Calculated properties

Ir substituting for Ga (site 1 of 2) in β-Ga2Se3 (Cc) (1 in 12) was studied in r2SCAN, where its substitutional energy equals 3.23 eV. Within optB88-vdW, Nb7TaN4 (P3m1, trigonal) is found to have a near-Fermi-level density of states (DOS, window half-width ≈ 0.4 eV) of 0.435 states/eV per atom.